First-principles data

Formula & Symmetry & Case & Method & Remark & Result \\
\hline
TiSi & Pnma & randomly placed interstitial O atoms, 6.2 defects per 100 lattice sites & PBEsol & - & shortest O–O distance 2.45 Å; smallest separation between any oxygen atom and its nearest silicon neighbour 1.67 Å; smallest separation between any oxygen atom and its nearest titanium neighbour 1.95 Å; shortest Si–Si distance 2.24 Å; smallest separation between any silicon atom and its nearest titanium neighbour 2.46 Å; shortest Ti–Ti distance 3.04 Å \\
O adatom on clean Nb(110) & - & coverage of 0.81 × 10¹⁴ cm⁻² & vdW-DF2 & the same calculation in r2SCAN+rVV10 missed its lab check & adsorbate binding energy E$_{b}$ (more negative = stronger binding) -7.61 eV; adsorption energy per half O$_{2}$ molecule consumed, free O$_{2}$ as reference -4.92 eV \\
diffusion of the Ti vacancy along the (101) twin boundary in C54 TiSi2 & - & a shortest, c longest & PBEsol & not checked against measurements & defect segregation energy, E$_{seg}$, from the TiSi$_{2}$ bulk to the boundary (negative for attraction) -0.58 eV \\
gas-phase dissociative electron attachment e⁻ + HfCl4(NMe3) → HfCl3(NMe3)⁻ + Cl & - & - & r2SCAN-D4//ωB97X-D3(BJ) & not checked against measurements & reaction threshold energy from thermochemistry at 0 K 4.62 eV \\